Simulation summary

A neutral O interstitial in RbFeO6I (P312) (27-atom cell, from the pure elements) was studied in PBEsol, where its formation energy equals 2.99 eV.
The (010) surface of Ag2CuAl2 (Imm2) (5.6 Å film) was studied in r²SCAN+SOC (remark: doubtful: it includes the strain energy of another functional's geometry), where its surface energy equals 1.28 J/m².
Within BLYP, neutral Bi_Pd (site 1 of 4) in Hf-Pd-Bi compound HfPd9Bi2 (P4/mmm, no. 123) (24-atom supercell) is found to have a density of states within about 0.4 eV of the Fermi level of 0.694 states/eV per atom.
Within HSE06, neutral Ag_La (17-fold site) in La-Ag-Zn compound La3Ag5Zn6 (C2/m, no. 12) (28-atom supercell, referenced to the pure elements) (remark: doubtful: it includes the strain energy of another functional's geometry) is found to have a formation energy of 1.97 eV.
Neutral v_Pd in Pt-Pd compound Pt2Pd (I4/mmm, no. 139) (27-atom supercell, Pd-rich conditions) was studied in PET-OMat-S (machine-learned potential), where its formation energy equals 1.06 eV.
Neutral v_Cu in KCuS (potassium copper sulfide) (P6_3/mmc, no. 194) (24-atom supercell) was studied in r2SCAN (remark: doubtful), where its net spin moment of the cell equals 0.254 μB and its largest spin moment on one atom equals 0.045 μB.
Within LDA, Ca substituting for Sr in SrMg2Bi2 (P-1) (1 in 5) (remark: doubtful: it includes the strain energy of another functional's geometry) is found to have a substitution energy of 0.38 eV.
the Pt-Au compound PtAu8 (I4/mmm, no. 139) was studied in MACE-MPA-0 (machine-learned potential), where its bulk modulus equals 146 GPa.